First-principles data

α-cristobalite SiO2(101) with a single-silanol density of 4.9 nm⁻², band of the wag of CH2 bonded to C and N (one mode per cell) at the reacting site before the step O-Hf(NEtMe)(OH)2* + H2O → O-Hf(OH)3* + HNEtMe (earlier: Hf(NEtMe)4 binds at O-H and loses NEtMe as HNEtMe, then H2O replaces the grafted group's NEtMe with OH, releasing HNEtMe (twice)), in-plane cell area of 1.6 nm² by PBEsol (remark: not checked against measurements) → infrared band strength per cell for out-of-plane polarisation 5.7 km/mol